Computed values

| crystal | space group | method | K0 [GPa] | experiment |
|---|---|---|---|---|
| cubic Mn7Ni8Be intermetallic | Pm-3m, #221 | r2SCAN | 157 | - |
| tetragonal Li3Zn2Be8B3O16 | P-4, #81 | r2SCAN | 198 | - |
| tetragonal Sc5Fe2Bi intermetallic | P4/mmm, #123 | r2SCAN | 70 | - |
| Ca8TeS7 | Fm-3m | r2SCAN | 57 | - |
| WTe3O12 | P-1 | r²SCAN+rVV10 | 105 | - |
| tetragonal ZnGa2GeP4 | I-4, #82 | r2SCAN | 86 | - |
| cubic TaRu2Zn intermetallic | Fm-3m, #225 | r2SCAN | 247 | - |
| chrysoberyl (beryllium aluminate) | - | r2SCAN | 236 | bulk modulus = 242 GPa |
| cubic MgTi3N (magnesium titanium nitride) | Pm-3m, #221 | r2SCAN | 149 | - |
| rhombohedral Ta2Cr3Ge (tantalum chromium germanide) | R-3m, #166 | r2SCAN | 247 | - |
| alpha-cristobalite SiO2 | P41212 | r2SCAN | 15 | bulk modulus = 16.4 GPa (α-cristobalite, 298 K, adiabatic, Voigt-Reuss-Hill average) |
| monoclinic CuSn2As3 (copper tin arsenide) | Cc, #9 | r²SCAN+rVV10 | 66 | - |
| orthorhombic Ti6SnN3 (titanium tin nitride) | Cmc21, #36 | r2SCAN | 180 | - |
| monoclinic aluminum tantalate | P2/c, #13 | r2SCAN | 231 | - |
| tetragonal YOs4Ge2 (yttrium osmium germanide) | P42/mnm, #136 | PBEsol | 239 | - |
| rocksalt hafnium carbide | - | r²SCAN+rVV10 | 250 | bulk modulus = 241 GPa (298 K) |
| orthorhombic Ca3Hf2O7 (calcium hafnium oxide) | Cmc21, #36 | r2SCAN | 150 | - |
| hexagonal Re2Si (rhenium silicide) | P-62m, #189 | r2SCAN | 305 | - |
| tetragonal YPa2C3 (yttrium protactinium carbide) | I4/mmm, #139 | r2SCAN | 169 | - |
| cubic Ga8As7N | F-43m, #216 | r2SCAN | 77 | - |
| Hf3Zr3TaOs2 | I4mm | r2SCAN | 139 | - |
| orthorhombic MnFeB2 (manganese iron boride) | Pmc21, #26 | r2SCAN | 192 | - |
| tetragonal MnFe6CoRhPt | P4mm, #99 | r2SCAN | 190 | - |
| hexagonal Nb6Ga3N2 (niobium gallium nitride) | P63/mcm, #193 | r2SCAN | 190 | - |
| ZrTe | P-6m2 | r2SCAN | 100 | - |
| tetragonal La2O2Br | I4/mmm, #139 | r²SCAN+rVV10 | 67 | - |
| tetragonal Pa2HfSiN2 | I41/amd, #141 | r2SCAN | 200 | - |
| hexagonal Y3Si2Te2 | P-6m2, #187 | r²SCAN+rVV10 | 75 | - |
| cubic Ti3MoN (titanium molybdenum nitride) | Pm-3m, #221 | r2SCAN | 199 | - |
| orthorhombic ditungsten carbide | - | r2SCAN | 353 | - |
| orthorhombic Cd3InNS3 | Pmn21, #31 | r²SCAN+rVV10 | 74 | - |
| HfRuRh2In2 | P4/nmm | r2SCAN | 188 | - |